rev-vdW-DF2 predicts that a single B-for-Si substitution 3.1 Å beneath the terminating Ni layer of δ-Ni₂Si(100) (shortest axis b, longest axis c) (remark: this method missed its lab check on pure metals) has an impurity segregation energy, E(this site) − E(same site type 3.5 Å deep) of 0.06 eV.
r2SCAN+rVV10 predicts that one Xe atom in hydrogenated amorphous silicon carbonitride (SiCN:H) with 39% H (modelled as Si36N22C28H54) (at one cell's bottleneck, centred 1.57 Å from the nearest atom of the undisturbed glass, closest contact Xe to H 2.81 Å, at the transition state) (remark: the glass is a bond-switching model) has a Bader charge on Xe of 0.02 e, a maximum host-atom displacement of 1.65 Å and a strain energy E_strain of the host glass of 0.47 eV.
r2SCAN+rVV10//rev-vdW-DF2 gives loss of one H atom from adsorbed AlH(CH₃)Cl to the surface, forming Al(CH₃)Cl* and H*, on Al-terminated RuAl(100) (remark: this method puts whole depositions too far uphill) a reaction energy E_rxn, non-interacting separate adsorbates of 1.03 eV.
PBE0-D3(BJ)/SMD//B3LYP-D4 gives the reaction in which HF cleaves the B–O bond of the borosilicate glass model fragment B(OH)F-OSi(OH)₃ in an aqueous medium (3 additional explicit H₂O, etchant at 1 mol L⁻¹, alternative pathway (associative) rather than the lowest found) (remark: this method missed its lab check) a Gibbs energy of activation at 25 °C taken as the largest increase from the reactants or any preceding minimum of 56.0 kJ mol⁻¹.
transition-state theory on rev-vdW-DF2//r2SCAN+rVV10 gives the reaction [CO2]H* + RuO4 → [CO2]ORuO2(OH)* at a full inhibitor layer of HCOOH (bound by HCOOH + OH* → CHO2* + H2O; 1.4 per nm²), less one molecule per cell, on methylated amorphous SiO2 (a model of SiOCH), with 2.8 Si-CH3 and 1.4 OH per nm² (1.45 nm² cell, gas at 10 Pa) (remark: not checked against measurements; one patch of a glass that a learned potential made; the slab may have a lower form; with estimated vibrations) a common logarithm of the net per-site reaction rate in s⁻¹ at 150 °C, competition from other reactions ignored of -3.2, a common logarithm of the net per-site reaction rate in s⁻¹ at 250 °C, competition from other reactions ignored of -2.5 and a common logarithm of the net per-site reaction rate in s⁻¹ at 350 °C, competition from other reactions ignored of -2.1.
PBEsol ΔSCF on r2SCAN+rVV10 geometries gives a surface Zn atom (bonded to 3 O, and to O of the adsorbate; 2.7 Å below the adsorbate-free surface's top heavy atom) beside intact adsorbed H2O2 on clean a-InGaZnO₄ slab (areal coverage of 0.86 per square nanometer) (remark: its lab check passed, but had no case like this; one small patch, and a learned potential made the glass; its calibration, in a metal, may not carry over; at best metastable, as a reacted form is lower) a Zn 2p3/2 core ionization energy (relative to the vacuum level of the surface with no adsorbate, calibrated using one experimental peak) of 1027.14 eV.
r2SCAN+rVV10 gives a C atom (bonded to 3 H and N; one of 8 alike) of intact adsorbed Zr(NMe2)4 on bare Mo(110) (coverage 0.89 per nm²) a smallest bonded C–H distance of 1.09 Å, a longest C–H bond length of 1.11 Å, a C–N bond length of 1.46 Å and a z coordinate relative to the highest non-hydrogen atom of the slab without adsorbate of 2.9 Å.
scalar-relativistic LDA predicts that an isolated neutral Hf–Bi atom pair (lowest-lying state found, central collision (b = 0), energy in the centre-of-mass frame) (remark: not checked against measurements) has a closest-approach distance at 300 eV of 1.029 Å, a closest-approach distance at 1000 eV of 0.782 Å and a closest-approach distance at 3000 eV of 0.590 Å.
B2GP-PLYP-D3(BJ)//ωB97X-D3(BJ) gives gaseous SnH3(SiH3) (name: trihydrido(silyl)tin) (remark: not checked against measurements) an ionization energy without geometry relaxation of 10.07 eV and an IP_ad of 9.04 eV.
ωB97X-D3(BJ) predicts that gaseous SiEt(NMe2)⁻ (doublet, anion of: (dimethylamido)(ethyl)silicon) (remark: more diffuse functions might bind the anion more; the ion is at best metastable) has a net atomic charge of silicon in the Hirshfeld scheme of -0.32 e, a net Hirshfeld charge on the Et ligand of -0.32 e, a Hirshfeld charge of the dimethylamido group of -0.36 e, a Si Hirshfeld spin population of 0.74, a Hirshfeld spin density on the ethyl group of 0.12 and a Hirshfeld ρ_spin(NMe₂) of 0.15.
ωB97M-V/SMD//B3LYP-D4 predicts that Ge-Si bond oxidation in an aqueous medium with H₂O₂ as the oxidizing agent (SiGe represented by a GeH(SiH₃)(OH)-SiH₃ cluster) (1 M etchant, +3 explicit H2O, multi-step oxidation) (remark: this method missed its lab check) has a product complex (PC) electronic energy relative to infinitely separated reactants of -492.5 kJ mol⁻¹.
rev-vdW-DF2 gives CH₃CH₂CH₃* on γ-TiAl(110) with Al termination an adsorption-induced change in zero-point energy of 0.01 eV, a total net Bader charge summed over the adsorbate atoms of -0.06 e, an adsorption-induced work function shift Δφ for a surface area of 1.37 nm² per adsorbate of -0.07 eV and a highest harmonic vibrational frequency of the adsorbate of 2998 cm⁻¹.
RPBE on rescaled r2SCAN geometries predicts that a self-supporting film (orientation (111), thickness 0.71 nm) of cubic scandium trialuminide (Pm3̄m) (3 atomic planes, ordered array of 3.5 H adatoms per nm² on the upper surface) (remark: not checked against measurements) has an E_ads per H atom (vs. ½ H₂, negative = exothermic, ZPE excluded) of -0.27 eV.
rev-vdW-DF2 gives loss of one Br atom from adsorbed TaBr₅ to the surface, forming TaBr₄* and Br*, on Al-terminated Al₃Ta(110) (remark: the program warned about an electronic state) a tantalum-bromine distance in the activated complex (bond being broken) of 2.87 Å, a magnitude of the TS imaginary frequency with the slab atoms held fixed of 32 cm⁻¹, a net Bader charge on the adsorbate in the activated complex of -2.05 e and a zero-point energy correction to the forward activation energy of -0.01 eV.
PBE0-D3(BJ) gives the gas-phase reaction W(NEt2)6 → W(NEt2)5 + NEt2 (remark: not checked against measurements) an enthalpy of bond dissociation at 298 K of 160.4 kJ mol⁻¹ and a ΔS of reaction at T = 298 K and p = 1 bar of 257 J/(mol K).
r2SCAN+rVV10 predicts that a free-standing (100) slab of polar orthorhombic (Pca21) Hf₀.₅Zr₀.₅O₂ with 6 cation layers (polar axis c, Hf and Zr in alternate planes, with 1 × (3 O replaced by 2 N) on each face per 26 Å² cell) (remark: not checked against measurements) has a layer-resolved ECoN, cation layer 1 from the positive (P+) polar surface of 4.9, a layer-resolved ECoN, cation layer 2 from the positive (P+) polar surface of 5.8, a layer-resolved ECoN, cation layer 3 from the positive (P+) polar surface of 6.9, a layer-resolved ECoN, cation layer 4 from the positive (P+) polar surface of 6.9, a layer-resolved ECoN, cation layer 5 from the positive (P+) polar surface of 6.1 and a layer-resolved ECoN, cation layer 6 from the positive (P+) polar surface of 4.9.